La₂MgRuO₆ [R3̄, no. 148] | DFT (r2SCAN) | one-dimensional rms displacement of La atoms at 298 K 0.079 angstrom | one-dimensional rms displacement of Mg atoms at 298 K 0.068 angstrom | one-dimensional rms displacement of Ru atoms at 298 K 0.056 angstrom | one-dimensional rms displacement of O atoms at 298 K 0.093 angstrom